Within DFT-HSE06, Si on B's site next to Si on B's site in BN in F-43m (charge +1, spin 1/2, about C2v symmetry, nucleus: B with 4 N at 1.53 to 1.58 Å, 2.55 Å from the atom with the most spin, mean of 2 alike) is found to have a boron-11 quadrupole coupling constant (QCC) of -0.51 MHz, an asymmetry parameter η of 0.19, a Voronoi spin population of the atom of 0.036 electrons, an integrated s spin density inside the atomic PAW sphere of 0.001 electrons and a p-orbital spin population in the atom's PAW sphere of -0.002 electrons.
Within r2SCAN+rVV10//rev-vdW-DF2, RuCl2(CO)3 on Al-precovered (14.9 nm⁻²), Al-terminated RuAl(100) (1.61 nm² of surface per periodic cell) (remark: the same calculation in rev-vdW-DF2 missed its lab check on clean surfaces; the surface itself rearranges; it may split as it lands; the layer is metastable) is found to have an E_ad (negative = bound) of -4.61 eV.